DFT results

ruthenium nickel tin silicide RuNiSnSi (space group Pmn2₁), (100) slab, film 3.7 angstroms in thickness; DFT (PBE); theoretical band gap E_g: 0.00 eV
GeSiSn (space group Pm), neutral Sn_Si (next to 2 Ge, 1 Si and 1 Sn), 24-atom supercell, elemental reference states; r2SCAN meta-GGA (remark: doubtful: it includes the strain energy of another functional's geometry); E_f: -0.09 eV